Calculated properties

When a single gas-phase pair of neutral Mo and Au atoms (lowest electronic state found, spin-unrestricted) is calculated with scalar-relativistic r²SCAN, the expectation value of the S² operator with the atoms 2.4 Å apart is 8.79.
We ran HSE06 on Cr_Si in beta-silicon nitride (net spin 1 μB at charge +1 and 2 μB at charge 0) and found that its trap level Et − Ev (+1/0) is 0.51 eV and its donor ionization energy (+1/0) is 5.26 eV.
When the gas-phase dissociative ionization e⁻ + AuMe(C2H4) → Au(C2H4) + CH3⁺ + 2 e⁻ is calculated with PBE0-D3(BJ)//ωB97X-D3(BJ) (remark: not checked against measurements), the thermochemical threshold at 0 K is 13.26 eV.
We ran optB88-vdW//rev-vdW-DF2 on the reaction NH3* → NH2* + H* on Ru(0001) precovered with 1.3 chd per nm² (1.59 nm² cell, chd: 1,3-cyclohexadiene) (remark: not checked against measurements; the search may have missed a lower arrangement of the layer) and found that its ΔE_rxn (species adsorbed separately) is -0.17 eV.
We ran ωB97M-V//ωB97X-D3(BJ) on the Cl-loss channel forming TiCl(NH2)⁻ in DEA to gaseous TiCl2(NH2) (remark: not checked against measurements) and found that its thermochemical threshold at 0 K is 3.90 eV.
When W on Ge's site in zinc-blende GeSi (space group F-43m) is calculated with HSE06 (remark: spin-orbit coupling matters here, and is left out; less sure for a partly filled d or f shell), the acceptor ionization energy (0/−1) is 0.80 eV and the trap depth Ec − Et (0/−1) is 0.29 eV.
When W(NtBu)2(NMe2)2 adsorbed on hydroxylated α-Al2O3(0001), with 15.3 bridging OH per nm² (coverage 0.73 per nm², intact) is calculated with r²SCAN+rVV10, the net Bader charge of the adsorbate is 0.00 e and the ΔE_vac on adsorption is -0.09 eV.
We ran ωB97M-V/SMD//B3LYP-D4 with no outer waters and a literature proton hydration energy on the dissociation of [Ge(OH)(H2O)3]⁺ into [Ge(OH)2(H2O)], H2O and H⁺ in water (remark: this method missed its lab check; the method's mean absolute error on like measurements is 4.1 log units) and found that its acid ionization constant (pK_a) at 25 °C is -4.8 and its ΔrG° at 25 °C is -27.3 kJ/mol.